Simulation summary

According to PBEsol, monoclinic V<sub>2</sub>GeO<sub>6</sub>(100) surface (No. 12) (6.9 Å thick film) has a surface energy of 0.64 J/m2.